DFT results

* CuI2Rb3 in Immm, no. 71, +1% biaxial strain in the (001) plane: LDA+U volume per atom 43.3 Å3/atom
* Rb6Cl2I3Br in C2: r2SCAN meta-GGA ρ 3.268 g/cm^3, nearest-neighbor distance averaged over all atoms 3.426 Å, length of lattice vector a 8.680 Å, b-axis lattice constant 15.02 Å, lattice constant c 8.672 Å, interaxial angle β in the conventional cell 110.2 °
* VWCuPt in Pmmm: GGA-PBEsol bulk elastic modulus 256 GPa
* ordered Sn0.8Ge0.2Te in I4, no. 79: DFT-LDA volume per atom 29.6 Å3/atom
* AgNi2V in P4/mmm, no. 123: PBEsol+DMFT largest long-lived d-shell local moment in the paramagnetic state 0.449 Bohr magnetons, largest instantaneous d-shell moment m_inst 1.954 Bohr magnetons, quasiparticle mass enhancement 1.470
* AlGa3Te6 in P1: r2SCAN meta-GGA lowest optical-branch frequency at the BZ center (negative for an imaginary mode) 40.06 cm-1
* CsKRb2Li4Te4 in I4mm: ωB97X calculated minimum vertical band gap 7.128 eV
* Ta4Mo3Pt in Pmmm: SCAN+rVV10 electronic density of states near the Fermi level (within about 0.4 eV) 0.561 states/eV per atom
* CoCu2Se4Si in I-42m, no. 121: MACE-MPA-0 (machine-learned potential) (remark: not the ground state) ΔHf -0.24 eV per atom
* S2SnSr in R-3m, no. 166: r2SCAN meta-GGA lowest optical-branch frequency at the BZ center (negative for an imaginary mode) 27.62 cm-1
* GaNbO4 in C2/m: HSE06+BSE binding energy of the lowest zero-momentum exciton 1.025 eV, optical gap (lowest bright exciton) 4.657 eV, refractive index at λ = 589 nm from the Bethe–Salpeter equation 2.163
* Cd2Zn2Se3Te in Cm: r2SCAN meta-GGA (remark: without LO-TO splitting) highest Γ-point phonon frequency 209 cm-1
* h-BN, +1.5% uniaxial strain along [1-100], other dimensions held: RS-DDH calculated energy gap 6.19 eV [measured: unstrained BN (h-BN, P63/mmc): band gap = 6.1 eV]
* Al2CuRu in Fm-3m, no. 225: HSE06 hybrid DFT second-order elastic constant C44 112.7 GPa, VRH Poisson's ratio 0.352
* Pb2ZnZr in P4/mmm, no. 123, at 1.5 GPa: HSE06 hybrid DFT volume per atom 22.5 Å3/atom
* BCuSSe in I212121, no. 24: GGA-PBEsol lowest optical-branch frequency at the BZ center (negative for an imaginary mode) 70.08 cm-1, average high-frequency dielectric constant 9.392, Tr(κL)/3 at 300 K 7.074 W/(m·K), isotropic average of the lattice thermal conductivity tensor at 300 K in the absence of isotopic disorder 7.258 W/(m·K), long-wavelength index of refraction (isotropic average) 3.065